HSE06 predicts that an O vacancy next to 2 substitutional N on 2 neighboring O sites, near the interface of amorphous ZrO₂ on amorphous Al₂O₃ (at a depth of 0.1 Å in amorphous Al₂O₃ from interface 1) (remark: one site in one model; the defect moves or rebonds away from this site; this method missed its lab check) has an isotropic Zr-91 hyperfine coupling of the atom with the most spin (charge state -1) of -300.0 MHz.